Computed values

Formula, Space group, Theory, Result
Y2RhPt5, I4122, GGA-PBE, atomic volume 17.4 Å³ per atom
CsYTe2, P63/mmc, G0W0 with spin-orbit coupling, calculated band gap 2.36 eV